{"formula": "β-Mn3Al9Si", "case": "600 K", "xc": "r²SCAN", "remark": "metallic, and in good metals electrons carry most of the heat; the lattice part leaves out scattering by electrons, so may be too high", "lattice thermal conductivity [W/m·K]": 3.6, "phonon thermal conductivity of the isotopically pure crystal [W/m·K]": 3.7, "lattice thermal conductivity including grain-boundary scattering (100 nm grains) [W/m·K]": 3.1, "thermal diffusivity α (lattice only) [mm²/s]": 1.3, "constant-volume heat capacity [MJ/(m³ K)]": 2.81, "heat-capacity-weighted anharmonic phonon linewidth as a percentage of frequency": 1.7}
{"formula": "fluoborite (Mg3(BO3)F3)", "case": "300 K", "xc": "r²SCAN", "κph ∥ a [W/m·K]": 8.6, "phonon thermal conductivity along b [W/m·K]": 8.6, "lattice thermal conductivity along [001] [W/m·K]": 22}
{"formula": "rhombohedral MnFeTi(PO4)3", "sg": "R3c, rhombohedral", "case": "600 K", "xc": "r2SCAN+U", "κph ∥ a [W/m·K]": 1.8, "phonon thermal conductivity along b [W/m·K]": 1.8, "lattice thermal conductivity along [001] [W/m·K]": 1.6}
{"formula": "Cs2ZrO3", "sg": "Cmcm", "case": "at 300 K", "xc": "r²SCAN", "lattice thermal conductivity [W/m·K]": 1.7, "phonon thermal conductivity of the isotopically pure crystal [W/m·K]": 1.7, "lattice thermal conductivity including grain-boundary scattering (100 nm grains) [W/m·K]": 1.6, "thermal diffusivity α (lattice only) [mm²/s]": 1.0, "constant-volume heat capacity [MJ/(m³ K)]": 1.63, "heat-capacity-weighted anharmonic phonon linewidth as a percentage of frequency": 4.9}